Relaxed structures from a DFT study of interstitial H near the interface of SiO2 on 4H-SiC(11-20)

They can include metastable forms and reference structures, such as a clean host or a free molecule. Learned potentials proposed many of the starting structures, and made any amorphous part.

A periodic cell (C80H5O57Si106, net moment 1 μB), relaxed in r2SCAN:
248
Lattice="10.6618 0 0 0 10.0772 0 0.455 0.5969 26.1351" pbc="T T T"
C 8.1 2.101 0.526
Si 2.8 0.144 0.625
C 2.82 2.067 0.589
C 6.415 9.507 0.618
Si 8.116 0.199 0.716
Si 4.567 5.177 0.723
C 4.548 7.066 0.664
C 10.046 7.209 0.744
Si 6.339 7.612 0.665
Si 1.016 2.622 0.773
Si 6.326 2.712 0.772
C 0.929 4.518 0.781
C 6.333 4.584 0.818
Si 9.917 5.34 0.787
C 1.082 9.502 0.76
Si 1.171 7.657 0.891
Si 9.017 2.717 2.14
Si 5.444 0.138 2.166
Si 0.122 0.159 2.228
Si 3.694 2.656 2.189
C 3.681 4.54 2.243
C 7.266 7.095 2.224
Si 9.043 7.759 2.237
C 3.671 9.604 2.2
C 9.01 9.646 2.232
C 0.116 2.043 2.266
C 5.458 2.026 2.261
C 9.023 4.608 2.271
Si 1.908 5.15 2.292
Si 7.245 5.211 2.31
Si 3.715 7.7 2.255
C 1.979 7.02 2.375
C 2.791 2.046 3.745
C 8.13 2.075 3.724
C 6.353 9.603 3.729
Si 2.797 0.154 3.753
Si 8.124 0.182 3.763
Si 1.009 2.667 3.799
Si 6.348 2.669 3.787
C 1.013 4.549 3.822
C 6.346 4.559 3.817
Si 4.574 5.186 3.786
Si 9.906 5.2 3.81
C 4.608 7.086 3.78
C 9.911 7.102 3.788
Si 1.032 7.706 3.828
Si 6.376 7.719 3.769
C 1.024 9.596 3.768
Si 0.13 0.154 5.314
Si 5.461 0.153 5.29
C 0.125 2.045 5.331
C 5.46 2.046 5.32
Si 3.682 2.669 5.298
Si 9.013 2.68 5.297
C 3.684 4.56 5.323
C 9.015 4.567 5.336
Si 1.91 5.189 5.344
Si 7.239 5.194 5.34
C 7.249 7.091 5.315
Si 3.696 7.71 5.315
Si 9.021 7.72 5.322
C 3.685 9.599 5.298
C 9.01 9.611 5.305
C 1.918 7.085 5.353
Si 8.125 0.158 6.847
C 2.793 2.047 6.84
C 8.123 2.052 6.843
C 4.581 7.086 6.849
Si 6.356 7.713 6.85
C 6.348 9.601 6.838
Si 2.796 10.23 6.844
Si 1.015 2.672 6.869
Si 6.346 2.672 6.861
C 1.02 4.56 6.878
C 6.35 4.561 6.872
Si 4.575 5.191 6.861
Si 9.907 5.195 6.868
C 9.91 7.092 6.86
Si 1.026 7.713 6.876
C 1.017 9.601 6.857
C 5.456 2.048 8.401
C 10.786 2.05 8.413
Si 3.678 2.67 8.384
Si 9.01 2.675 8.393
C 3.687 4.559 8.399
C 9.018 4.563 8.4
Si 1.912 5.191 8.412
Si 7.243 5.193 8.404
C 1.916 7.088 8.408
C 7.247 7.089 8.388
Si 3.692 7.709 8.385
Si 9.021 7.715 8.396
C 3.682 9.598 8.385
C 9.011 9.604 8.388
Si 5.458 10.23 8.385
Si 10.788 10.234 8.399
C 2.785 2.042 9.914
C 8.117 2.05 9.933
Si 6.341 2.671 9.947
C 6.357 4.56 9.944
Si 4.581 5.188 9.937
Si 9.913 5.193 9.932
C 4.587 7.082 9.91
C 9.918 7.089 9.93
Si 1.028 7.714 9.942
Si 6.362 7.712 9.924
C 1.01 9.606 9.941
C 6.342 9.602 9.928
Si 2.788 10.226 9.927
Si 8.12 10.231 9.928
Si 1.01 2.674 9.96
C 1.026 4.561 9.953
Si 3.665 2.663 11.447
Si 3.7 7.696 11.441
C 5.442 2.05 11.493
C 10.77 2.064 11.523
Si 9 2.675 11.473
C 3.693 4.546 11.473
C 9.031 4.563 11.467
Si 1.926 5.193 11.49
Si 7.253 5.191 11.476
C 1.925 7.088 11.472
C 7.275 7.088 11.454
Si 9.046 7.719 11.47
C 3.674 9.587 11.467
C 9.003 9.606 11.465
Si 5.439 10.235 11.467
Si 10.779 10.242 11.486
C 2.733 2.018 12.928
C 4.645 7.019 12.914
C 8.081 2.031 13.005
C 6.374 4.554 13.032
Si 4.593 5.142 13.019
Si 9.945 5.214 12.983
C 9.949 7.097 13.016
Si 1.069 7.726 13.025
Si 6.379 7.722 12.967
C 0.995 9.603 13.023
C 6.301 9.613 13.002
Si 2.761 10.216 13.004
Si 8.08 10.21 13
Si 1.015 2.708 13.076
Si 6.327 2.671 13.052
C 1.077 4.605 13.063
Si 3.853 7.662 14.414
Si 3.563 2.576 14.455
Si 8.969 2.713 14.455
C 9.032 4.593 14.492
Si 7.282 5.283 14.511
C 7.257 7.143 14.515
C 2.07 7.189 14.546
Si 9.016 7.685 14.542
C 3.716 9.504 14.496
C 8.983 9.541 14.481
Si 10.693 10.199 14.527
C 5.352 2.022 14.581
C 10.715 2.018 14.6
C 3.72 4.481 14.605
Si 1.987 5.308 14.615
Si 5.445 10.204 14.597
H 8.491 9.918 15.386
H 2.863 2.062 15.647
O 0.955 5.035 15.843
O 4.754 7.243 15.751
O 3.055 9.459 15.824
O 5.463 2.676 15.896
O 6.431 4.989 15.876
Si 10.009 5.294 15.93
O 9.697 6.905 15.868
O 0.555 9.448 15.88
O 6.195 9.447 15.853
O 8.44 2.317 15.974
O 0.33 2.407 16.011
Si 4.982 4.269 16.007
Si 6.291 7.799 15.989
Si 1.778 8.387 15.976
Si 9.672 2.778 16.957
O 9.591 4.399 17.23
O 4.35 4.603 17.443
O 6.936 7.462 17.445
O 1.651 7.581 17.36
O 9.664 2.039 18.358
Si 7.158 8.106 18.93
Si 4.553 4.26 19.001
Si 1.728 7.769 18.959
O 8.598 8.864 18.988
O 5.852 9.046 19.146
H 9.55 6.104 19.212
O 3.308 8.015 19.221
O 3.991 2.795 19.296
O 6.123 4.291 19.362
O 0.628 8.894 19.364
O 3.706 10.411 19.633
Si 9.311 2.087 19.931
O 3.761 5.303 19.921
O 1.409 6.448 19.851
Si 4.405 9.003 19.861
Si 9.832 9.184 20.013
O 7.76 2.422 20.179
O 7.171 7.075 20.17
Si 3.295 1.725 20.254
O 1.703 1.968 20.256
O 9.693 0.638 20.485
O 10.165 3.189 20.743
Si 6.873 3.673 20.659
Si 2.472 5.681 20.813
Si 0.989 2.956 21.318
O 7.739 4.846 21.336
O 1.753 4.375 21.413
O 9.721 8.372 21.397
O 4.602 8.62 21.419
Si 7.17 6.328 21.606
O 3.711 1.768 21.813
O 5.798 3.233 21.759
O 3.016 6.593 22.042
O 5.654 6.327 22.188
Si 4.412 7.346 22.398
Si 4.996 2.191 22.675
O 1.008 2.276 22.797
O 8.108 6.976 22.752
Si 8.986 8.329 22.828
O 5.9 0.906 22.987
O 7.99 9.558 23.136
Si 7.19 0.644 23.925
O 8.076 2.008 23.932
O 4.415 7.88 23.918
O 4.535 2.883 24.048
O 10.133 8.259 23.974
O 10.04 3.757 24.054
Si 0.856 3.113 24.171
O 2.222 4.002 24.346
O 7.589 4.544 24.439
Si 8.641 3.286 24.75
Si 3.636 3.651 25.129
Si 3.962 8.337 25.387
Si 10.301 8.963 25.412
O 6.473 10.455 25.384
O 4.314 5.081 25.536
Si 7.764 5.779 25.508
O 7.446 7.404 25.47
O 0.968 9.939 25.532
O 3.87 9.976 25.487
O 9.148 10.099 25.53
O 0.756 2.434 25.643
H 6.011 2.867 25.744
O 9.374 5.637 25.684
O 2.473 7.728 25.709
H 1.911 5.512 26.047

A periodic cell (C80H5O57Si106, charge +1), relaxed in r2SCAN:
248
Lattice="10.6618 0 0 0 10.0772 0 0.455 0.5969 26.1351" pbc="T T T"
C 8.116 2.121 0.518
Si 2.816 0.156 0.626
C 2.832 2.078 0.588
C 6.433 9.521 0.617
Si 8.133 0.216 0.716
Si 4.581 5.187 0.725
C 4.566 7.077 0.666
Si 6.357 7.626 0.666
Si 1.028 2.634 0.773
Si 6.341 2.725 0.774
C 0.946 4.53 0.778
C 6.347 4.596 0.823
Si 9.935 5.351 0.795
C 10.06 7.221 0.75
C 1.099 9.514 0.76
Si 1.186 7.67 0.898
Si 9.033 2.732 2.143
Si 0.138 0.173 2.23
Si 5.458 0.151 2.166
Si 3.707 2.669 2.191
C 3.695 4.552 2.241
C 7.281 7.108 2.221
Si 9.056 7.773 2.243
C 3.686 9.617 2.196
C 9.026 9.66 2.227
C 5.472 2.038 2.258
C 0.13 2.056 2.263
C 9.039 4.622 2.272
Si 1.923 5.162 2.293
Si 7.261 5.224 2.317
Si 3.73 7.713 2.26
C 1.995 7.032 2.376
C 2.804 2.06 3.742
C 8.144 2.089 3.72
C 6.368 9.617 3.725
Si 2.811 0.168 3.753
Si 8.138 0.196 3.761
Si 1.023 2.681 3.799
Si 6.362 2.683 3.787
C 1.027 4.562 3.82
C 6.359 4.572 3.816
Si 4.588 5.2 3.787
Si 9.921 5.214 3.813
C 4.623 7.099 3.779
C 9.926 7.116 3.788
Si 1.046 7.72 3.83
Si 6.389 7.733 3.769
C 1.038 9.609 3.766
Si 0.143 0.169 5.313
Si 5.474 0.167 5.288
C 0.138 2.059 5.327
C 5.474 2.06 5.317
Si 3.695 2.683 5.296
Si 9.027 2.694 5.295
C 3.698 4.573 5.32
C 9.029 4.581 5.334
Si 1.924 5.203 5.343
Si 7.253 5.208 5.341
C 7.263 7.105 5.312
Si 3.709 7.724 5.314
Si 9.034 7.735 5.322
C 3.699 9.613 5.294
C 9.024 9.626 5.301
C 1.932 7.099 5.351
Si 2.808 0.168 6.84
Si 8.137 0.173 6.843
C 2.805 2.062 6.836
C 8.136 2.067 6.839
C 4.595 7.1 6.846
Si 6.369 7.728 6.846
C 6.361 9.616 6.834
Si 1.028 2.686 6.866
Si 6.359 2.687 6.858
C 1.033 4.574 6.875
C 6.363 4.576 6.87
Si 4.589 5.206 6.859
Si 9.92 5.21 6.866
C 9.924 7.106 6.857
Si 1.038 7.727 6.873
C 1.03 9.616 6.853
C 5.468 2.063 8.397
C 10.798 2.065 8.408
Si 3.691 2.685 8.379
Si 9.023 2.69 8.387
C 3.699 4.573 8.395
C 9.03 4.578 8.397
Si 1.925 5.207 8.408
Si 7.255 5.208 8.4
C 1.928 7.103 8.404
C 7.259 7.103 8.383
Si 3.704 7.724 8.379
Si 9.033 7.73 8.391
C 3.694 9.612 8.38
C 9.023 9.618 8.383
Si 5.47 10.245 8.379
Si 10.8 10.249 8.393
C 2.796 2.057 9.909
C 8.129 2.065 9.928
Si 6.353 2.686 9.94
C 1.038 4.576 9.95
C 6.368 4.575 9.941
Si 4.593 5.203 9.931
Si 9.925 5.209 9.927
C 4.599 7.096 9.904
C 9.93 7.104 9.926
Si 1.04 7.729 9.934
Si 6.373 7.727 9.914
C 1.021 9.621 9.937
C 6.354 9.617 9.922
Si 2.799 10.242 9.919
Si 8.132 10.247 9.92
Si 1.022 2.689 9.953
Si 3.676 2.679 11.44
C 7.287 7.103 11.444
Si 3.71 7.712 11.429
C 5.452 2.066 11.487
C 10.781 2.08 11.517
Si 9.011 2.691 11.464
C 3.704 4.561 11.47
C 9.042 4.579 11.463
Si 1.937 5.209 11.483
Si 7.265 5.206 11.468
C 1.936 7.103 11.466
Si 9.057 7.735 11.461
C 3.685 9.602 11.461
C 9.015 9.621 11.46
Si 5.45 10.251 11.457
Si 10.79 10.258 11.478
C 2.744 2.035 12.924
C 4.655 7.034 12.903
Si 6.388 7.739 12.946
C 8.09 2.046 12.998
Si 6.337 2.686 13.041
C 6.384 4.568 13.03
Si 4.604 5.158 13.011
Si 9.958 5.23 12.975
C 9.959 7.113 13.011
Si 1.077 7.744 13.012
C 1.006 9.619 13.019
C 6.313 9.629 12.995
Si 2.772 10.232 12.993
Si 8.092 10.227 12.989
Si 1.026 2.724 13.065
C 1.089 4.621 13.061
Si 3.572 2.591 14.449
Si 8.98 2.729 14.441
Si 3.855 7.679 14.392
C 9.044 4.61 14.488
Si 7.294 5.296 14.5
C 2.076 7.206 14.536
C 7.268 7.157 14.496
Si 9.028 7.704 14.531
C 3.729 9.521 14.486
C 8.993 9.558 14.476
Si 10.704 10.217 14.519
C 5.363 2.039 14.576
C 10.726 2.036 14.59
C 3.73 4.498 14.609
Si 1.994 5.325 14.609
Si 5.455 10.223 14.581
H 8.5 9.94 15.377
H 2.88 2.079 15.648
O 4.753 7.254 15.738
O 0.964 5.065 15.846
O 3.067 9.479 15.815
O 6.2 9.46 15.849
O 5.49 2.695 15.891
O 6.446 5.017 15.879
Si 10.018 5.316 15.922
O 9.691 6.926 15.873
Si 6.285 7.813 15.931
O 0.563 9.466 15.879
O 8.452 2.339 15.968
O 0.346 2.438 15.999
Si 5.002 4.282 15.991
Si 1.79 8.41 15.954
Si 9.689 2.808 16.934
O 9.6 4.425 17.234
O 1.681 7.603 17.347
O 6.917 7.47 17.414
O 4.407 4.606 17.46
O 9.679 2.048 18.331
Si 1.746 7.79 18.936
Si 7.157 8.106 18.863
Si 4.56 4.285 19.014
O 8.612 8.728 19.091
O 3.331 8.013 19.232
O 0.655 8.934 19.336
O 5.895 9.005 19.262
O 4.171 2.781 19.357
O 6.147 4.467 19.452
H 6.754 5.918 19.538
O 3.722 10.425 19.613
O 1.389 6.488 19.839
Si 9.313 2.098 19.891
O 3.71 5.288 19.916
Si 4.394 9.016 19.894
O 7.107 6.778 19.976
Si 9.884 9.187 20.033
O 7.751 2.457 20.114
O 1.768 2.064 20.22
Si 3.345 1.743 20.262
O 9.645 0.637 20.444
O 10.164 3.174 20.731
Si 6.876 3.653 20.703
Si 2.431 5.71 20.813
Si 0.994 2.981 21.312
O 1.694 4.429 21.431
O 7.751 4.815 21.413
O 9.841 8.406 21.432
O 4.574 8.655 21.454
Si 7.161 6.273 21.693
O 3.724 1.73 21.827
O 5.781 3.217 21.759
O 3.003 6.615 22.032
O 5.633 6.356 22.145
Si 4.377 7.375 22.42
Si 4.998 2.164 22.704
O 8.111 7.08 22.652
O 1.024 2.287 22.78
Si 9.048 8.399 22.833
O 5.933 0.901 22.983
O 8.05 9.621 23.108
Si 7.227 0.675 23.936
O 8.081 2.056 23.919
O 4.43 7.871 23.936
O 10.06 3.774 24.034
O 10.144 8.252 23.999
O 4.55 2.881 24.056
Si 0.875 3.126 24.164
O 2.248 4.006 24.327
O 7.614 4.591 24.421
Si 8.664 3.322 24.754
Si 3.65 3.66 25.139
Si 3.974 8.349 25.408
Si 10.314 8.978 25.434
O 6.497 10.467 25.377
O 4.336 5.09 25.529
Si 7.782 5.795 25.531
O 7.461 7.417 25.458
O 0.977 9.955 25.533
O 3.888 9.989 25.482
O 9.156 10.116 25.518
O 0.77 2.452 25.634
H 6.033 2.891 25.737
O 9.393 5.643 25.689
O 2.484 7.743 25.709
H 1.927 5.527 26.043

A periodic cell (C80H5O57Si106, charge -1), relaxed in r2SCAN:
248
Lattice="10.6618 0 0 0 10.0772 0 0.455 0.5969 26.1351" pbc="T T T"
C 8.139 2.134 0.526
Si 2.837 0.198 0.631
C 2.856 2.118 0.599
C 4.586 7.127 0.645
Si 8.136 0.255 0.746
Si 6.379 2.827 0.709
C 6.415 4.694 0.674
Si 4.653 5.228 0.663
Si 9.949 5.389 0.747
Si 6.388 7.683 0.711
C 6.436 9.571 0.671
Si 1.06 2.685 0.799
C 0.974 4.577 0.786
C 10.082 7.264 0.778
C 1.123 9.56 0.793
Si 1.2 7.712 0.918
Si 9.046 2.775 2.119
Si 0.153 0.22 2.242
Si 5.48 0.219 2.169
C 5.506 2.109 2.233
Si 3.743 2.725 2.175
C 3.732 4.606 2.211
C 9.055 4.664 2.24
Si 7.272 5.27 2.213
Si 3.757 7.756 2.241
C 3.711 9.664 2.202
C 0.147 2.102 2.281
Si 1.956 5.208 2.278
C 7.3 7.156 2.263
Si 9.071 7.811 2.251
C 9.046 9.699 2.253
C 2.022 7.077 2.391
Si 2.829 0.214 3.744
C 2.826 2.107 3.736
C 8.161 2.134 3.719
C 6.382 9.667 3.736
Si 8.152 0.242 3.765
Si 1.042 2.727 3.796
Si 6.381 2.738 3.759
C 1.047 4.607 3.813
C 6.386 4.623 3.772
Si 4.615 5.243 3.754
Si 9.934 5.254 3.782
C 4.641 7.144 3.776
C 9.946 7.155 3.798
Si 1.065 7.761 3.83
Si 6.409 7.777 3.774
C 1.057 9.652 3.779
Si 0.157 0.21 5.311
Si 5.489 0.214 5.28
C 0.152 2.101 5.33
C 5.489 2.107 5.305
Si 3.711 2.728 5.281
Si 9.04 2.736 5.282
C 3.715 4.617 5.304
C 9.044 4.622 5.319
Si 1.939 5.245 5.329
Si 7.267 5.251 5.303
C 7.278 7.148 5.32
Si 3.725 7.766 5.301
Si 9.048 7.774 5.318
C 3.713 9.656 5.294
C 9.038 9.666 5.309
C 1.948 7.14 5.357
Si 2.819 0.208 6.831
Si 8.147 0.213 6.839
C 2.816 2.103 6.83
C 8.147 2.107 6.836
Si 6.369 2.728 6.841
C 6.376 4.616 6.849
Si 4.601 5.245 6.839
C 4.606 7.14 6.841
Si 6.38 7.767 6.839
C 6.371 9.657 6.833
Si 1.038 2.726 6.86
C 1.044 4.614 6.869
Si 9.93 5.248 6.85
C 9.936 7.145 6.859
Si 1.05 7.766 6.869
C 1.041 9.655 6.857
Si 5.476 0.206 8.369
Si 10.806 0.208 8.389
C 5.476 2.101 8.387
C 10.804 2.102 8.408
Si 3.697 2.722 8.368
Si 9.028 2.727 8.381
C 3.707 4.611 8.384
C 9.038 4.615 8.388
Si 1.932 5.243 8.399
Si 7.262 5.245 8.381
C 1.936 7.139 8.404
C 7.267 7.14 8.377
Si 3.711 7.761 8.369
Si 9.041 7.765 8.385
C 3.7 9.65 8.377
C 9.03 9.655 8.384
C 2.8 2.092 9.902
C 8.132 2.099 9.927
Si 6.356 2.721 9.93
C 1.042 4.61 9.944
C 6.372 4.609 9.924
Si 4.596 5.237 9.919
Si 9.928 5.241 9.92
C 4.602 7.132 9.896
C 9.934 7.137 9.923
Si 1.043 7.763 9.931
Si 6.377 7.761 9.901
C 1.023 9.655 9.935
C 6.356 9.652 9.913
Si 2.802 10.277 9.912
Si 8.134 10.28 9.916
Si 1.025 2.723 9.951
Si 3.676 2.711 11.433
C 7.287 7.134 11.424
Si 3.709 7.744 11.419
Si 5.449 10.284 11.444
C 5.453 2.098 11.477
C 10.781 2.11 11.519
Si 9.011 2.721 11.469
C 3.704 4.593 11.46
C 9.043 4.609 11.457
Si 1.937 5.239 11.479
Si 7.265 5.237 11.453
C 1.935 7.134 11.464
Si 9.058 7.764 11.456
C 3.683 9.635 11.455
C 9.013 9.651 11.457
Si 10.788 10.288 11.476
C 2.74 2.065 12.916
C 4.649 7.066 12.889
Si 6.385 7.767 12.922
C 8.093 2.074 13.009
Si 6.338 2.717 13.035
C 6.383 4.598 13.007
Si 4.602 5.188 13.004
Si 9.954 5.253 12.976
C 9.958 7.136 13.004
Si 1.073 7.769 13.014
C 0.998 9.646 13.013
C 6.305 9.659 12.975
Si 2.761 10.263 12.989
Si 8.087 10.253 12.99
Si 1.022 2.751 13.075
C 1.087 4.647 13.054
Si 3.569 2.627 14.441
C 7.265 7.179 14.449
Si 3.842 7.709 14.379
Si 8.977 2.748 14.471
C 9.037 4.626 14.486
Si 7.29 5.322 14.481
C 2.067 7.228 14.538
Si 9.023 7.718 14.527
C 3.708 9.548 14.479
C 8.988 9.576 14.472
Si 10.698 10.238 14.52
C 5.355 2.071 14.56
C 10.725 2.056 14.611
C 3.729 4.528 14.598
Si 1.991 5.349 14.606
Si 5.436 10.255 14.558
H 8.495 9.951 15.376
H 2.872 2.108 15.633
O 4.752 7.283 15.7
O 6.443 5.024 15.843
O 0.957 5.064 15.831
O 3.058 9.489 15.816
O 6.194 9.495 15.798
O 5.468 2.713 15.883
Si 10.009 5.314 15.932
O 9.691 6.926 15.853
Si 6.287 7.848 15.881
O 0.558 9.484 15.871
O 8.459 2.345 15.996
O 0.341 2.421 16.032
Si 4.996 4.31 16.003
Si 1.776 8.419 15.98
Si 9.688 2.784 16.999
O 9.611 4.414 17.239
O 6.984 7.483 17.271
O 1.602 7.613 17.358
O 4.402 4.656 17.451
O 9.682 2.029 18.4
Si 6.948 7.887 18.831
Si 4.49 4.179 18.99
Si 1.622 7.654 18.977
O 5.758 8.964 19.046
O 3.664 2.813 19.123
O 8.423 8.422 19.233
O 3.166 8.01 19.28
O 6.014 3.921 19.4
O 0.431 8.628 19.477
O 3.779 10.41 19.57
O 1.395 6.241 19.745
O 6.474 6.604 19.675
Si 4.346 8.951 19.834
Si 9.313 1.917 19.982
O 3.802 5.245 19.973
Si 3.289 1.689 20.201
Si 9.655 8.886 20.194
O 7.803 2.367 20.259
O 1.69 1.723 20.379
O 9.521 10.474 20.44
Si 6.911 3.622 20.713
Si 2.447 5.568 20.793
O 10.184 2.939 20.871
O 7.679 4.971 21.18
Si 6.841 6.362 21.262
Si 1.029 2.785 21.4
O 1.768 4.226 21.372
O 4.553 8.566 21.389
H 7.423 7.647 21.554
O 9.585 8.112 21.604
O 3.878 1.856 21.686
O 6.001 3.25 21.97
O 2.893 6.566 22.003
O 5.502 6.24 22.18
Si 4.297 7.308 22.388
Si 5.077 2.176 22.71
O 1.136 2.179 22.9
O 5.919 0.848 23.025
Si 8.934 8.087 23.109
O 7.924 9.36 23.277
O 8.273 6.66 23.506
O 8.132 1.904 23.944
O 4.331 7.887 23.891
Si 7.212 0.559 23.973
O 10.075 3.673 24.01
O 10.254 8.345 24.031
O 4.492 2.825 24.055
Si 0.901 3.098 24.21
O 2.237 4.035 24.358
O 7.645 4.445 24.434
Si 8.674 3.227 24.735
Si 3.663 3.68 25.128
Si 7.964 5.983 25.078
Si 3.974 8.383 25.383
O 6.474 10.478 25.438
O 4.342 5.115 25.503
Si 10.347 9.032 25.465
O 3.874 10.024 25.478
O 9.503 5.672 25.597
O 7.604 7.587 25.589
O 1.007 10.011 25.574
O 9.18 10.149 25.574
O 0.79 2.475 25.698
H 6.039 2.889 25.737
O 2.49 7.779 25.735
H 1.96 5.552 26.046

A periodic cell (C80H5O57Si106, charge -1), relaxed in r2SCAN:
248
Lattice="10.6618 0 0 0 10.0772 0 0.455 0.5969 26.1351" pbc="T T T"
C 8.092 2.116 0.521
Si 2.777 0.186 0.643
C 2.811 2.099 0.589
Si 6.327 7.631 0.649
C 6.403 9.524 0.612
Si 8.103 0.216 0.709
Si 4.559 5.203 0.703
C 4.531 7.095 0.652
C 10.03 7.231 0.747
Si 1.009 2.65 0.758
Si 6.321 2.734 0.753
C 0.917 4.546 0.774
C 6.325 4.608 0.794
Si 9.902 5.365 0.769
C 1.061 9.531 0.769
Si 1.147 7.688 0.906
Si 9.006 2.738 2.125
Si 0.104 0.186 2.226
Si 5.435 0.161 2.154
Si 3.687 2.685 2.179
C 3.673 4.568 2.234
C 7.253 7.116 2.218
Si 3.705 7.726 2.246
Si 9.028 7.781 2.229
C 3.659 9.631 2.207
C 8.996 9.668 2.234
C 0.106 2.07 2.258
C 5.451 2.051 2.253
C 9.012 4.629 2.26
Si 1.898 5.176 2.28
Si 7.234 5.232 2.288
C 1.968 7.046 2.382
C 2.783 2.072 3.74
C 8.122 2.098 3.719
C 6.343 9.626 3.724
Si 2.789 0.179 3.751
Si 8.113 0.205 3.757
Si 1 2.692 3.788
Si 6.34 2.692 3.774
C 1.005 4.573 3.814
C 6.338 4.582 3.804
Si 4.566 5.211 3.773
Si 9.897 5.222 3.796
C 4.599 7.11 3.774
C 9.902 7.124 3.783
Si 1.022 7.731 3.826
Si 6.367 7.741 3.758
C 1.014 9.621 3.768
Si 0.122 0.178 5.309
Si 5.454 0.175 5.282
C 0.118 2.069 5.325
C 5.454 2.069 5.313
Si 3.675 2.693 5.288
Si 9.006 2.702 5.287
C 3.678 4.583 5.314
C 9.009 4.589 5.326
Si 1.903 5.212 5.333
Si 7.232 5.216 5.326
C 7.242 7.113 5.307
Si 3.69 7.733 5.307
Si 9.013 7.742 5.314
C 3.678 9.622 5.296
C 9.003 9.634 5.301
C 1.912 7.108 5.351
Si 2.791 0.175 6.839
Si 8.12 0.18 6.84
C 2.788 2.07 6.834
C 8.118 2.074 6.837
Si 4.571 5.213 6.85
C 4.577 7.108 6.842
Si 6.352 7.735 6.841
C 6.343 9.623 6.832
Si 1.009 2.694 6.861
Si 6.341 2.694 6.851
C 1.015 4.582 6.87
C 6.346 4.583 6.861
Si 9.902 5.217 6.856
C 9.906 7.114 6.853
Si 1.021 7.735 6.871
C 1.012 9.624 6.853
C 5.453 2.069 8.393
C 10.782 2.072 8.407
Si 3.675 2.691 8.376
Si 9.007 2.696 8.384
C 3.684 4.58 8.388
C 9.016 4.585 8.39
Si 1.909 5.213 8.403
Si 7.24 5.214 8.392
C 1.913 7.109 8.402
C 7.244 7.11 8.379
Si 3.69 7.73 8.378
Si 9.019 7.736 8.388
C 3.679 9.619 8.38
C 9.008 9.625 8.382
Si 5.455 10.251 8.378
Si 10.785 10.255 8.394
C 2.783 2.062 9.906
C 8.116 2.07 9.924
Si 6.339 2.691 9.938
C 1.025 4.582 9.943
C 6.356 4.58 9.931
Si 4.58 5.208 9.926
Si 9.912 5.214 9.922
C 4.587 7.102 9.903
C 9.918 7.109 9.921
Si 1.029 7.734 9.937
Si 6.362 7.732 9.917
C 1.009 9.626 9.936
C 6.342 9.622 9.92
Si 2.788 10.246 9.922
Si 8.119 10.252 9.922
Si 1.009 2.694 9.954
Si 3.664 2.682 11.44
C 7.277 7.108 11.443
Si 3.703 7.716 11.437
C 5.442 2.069 11.481
C 10.771 2.084 11.516
Si 9 2.695 11.465
C 3.694 4.565 11.46
C 9.033 4.583 11.454
Si 1.928 5.213 11.481
Si 7.255 5.21 11.464
C 1.927 7.108 11.464
Si 9.049 7.739 11.463
C 3.675 9.606 11.461
C 9.004 9.626 11.458
Si 5.44 10.254 11.462
Si 10.78 10.261 11.483
C 2.733 2.036 12.919
C 4.648 7.038 12.907
C 8.084 2.05 12.994
Si 6.33 2.689 13.04
C 6.378 4.572 13.015
Si 4.597 5.16 13.006
Si 9.95 5.234 12.972
C 9.954 7.117 13.003
Si 1.075 7.745 13.023
Si 6.384 7.74 12.962
C 0.997 9.622 13.017
C 6.304 9.631 12.993
Si 2.764 10.233 13.001
Si 8.083 10.23 12.995
Si 1.016 2.727 13.074
C 1.081 4.624 13.05
Si 3.569 2.594 14.444
Si 8.971 2.735 14.447
Si 3.862 7.678 14.416
C 9.039 4.613 14.474
Si 7.291 5.303 14.494
C 2.077 7.205 14.542
C 7.264 7.162 14.504
Si 9.022 7.703 14.534
C 3.72 9.52 14.493
C 8.988 9.559 14.474
Si 10.698 10.219 14.527
C 5.357 2.035 14.564
C 10.714 2.038 14.6
C 3.727 4.496 14.582
Si 1.995 5.325 14.606
Si 5.451 10.216 14.595
H 8.496 9.933 15.381
H 2.866 2.082 15.635
O 4.771 7.259 15.744
O 0.96 5.044 15.826
O 6.441 4.998 15.849
O 9.712 6.922 15.847
O 3.061 9.47 15.82
O 6.206 9.458 15.844
O 5.465 2.69 15.874
Si 10.015 5.309 15.921
O 0.564 9.46 15.871
O 8.427 2.346 15.955
O 0.31 2.429 16.009
Si 4.991 4.285 15.987
Si 6.312 7.809 16.003
Si 1.784 8.397 15.986
Si 9.646 2.802 16.964
O 9.581 4.429 17.215
O 4.34 4.628 17.397
O 6.989 7.457 17.432
O 1.655 7.587 17.361
O 9.624 2.062 18.351
Si 4.619 4.232 18.942
O 8.68 8.839 18.947
Si 1.782 7.784 18.97
Si 7.24 8.072 18.951
O 5.931 9.015 19.128
O 3.843 2.868 19.234
O 6.193 4.033 19.163
O 3.356 8.092 19.153
O 0.676 8.895 19.384
O 3.886 10.47 19.591
Si 4.485 9.019 19.834
Si 9.293 2.131 19.948
O 3.917 5.355 19.859
O 1.529 6.448 19.853
Si 9.868 9.207 20.016
Si 3.341 1.728 20.228
O 7.29 7.088 20.203
O 1.734 1.823 20.29
O 7.783 2.487 20.254
O 9.698 0.662 20.454
O 10.268 3.196 20.676
Si 6.912 3.854 20.667
Si 2.619 5.651 20.773
H 6.043 5.289 20.883
Si 1.063 2.922 21.27
O 1.915 4.301 21.307
O 8.078 4.789 21.348
O 9.763 8.418 21.406
O 4.616 8.621 21.385
Si 7.163 6.161 21.58
O 3.778 1.82 21.776
O 5.904 3.256 21.807
O 3.161 6.521 22.03
Si 4.484 7.393 22.433
O 5.847 6.582 22.544
Si 5.058 2.224 22.656
O 8.228 6.861 22.712
O 1.037 2.305 22.785
Si 8.983 8.255 22.806
O 5.901 0.899 22.995
O 7.972 9.485 23.157
Si 7.197 0.606 23.906
O 8.094 1.97 23.939
O 4.263 8.03 23.896
O 4.536 2.884 24.041
O 10.137 8.26 23.976
O 10.035 3.76 24.052
Si 0.857 3.132 24.151
O 2.216 4.032 24.345
O 7.576 4.526 24.438
Si 8.634 3.275 24.72
Si 3.638 3.667 25.103
Si 3.921 8.395 25.392
Si 10.294 8.975 25.394
O 6.465 10.456 25.379
O 4.305 5.1 25.527
Si 7.756 5.797 25.461
O 7.435 7.424 25.462
O 0.958 9.959 25.541
O 3.851 10.03 25.517
O 9.142 10.107 25.538
O 0.761 2.455 25.631
H 6 2.87 25.739
O 9.364 5.662 25.667
O 2.449 7.758 25.739
H 1.9 5.535 26.038
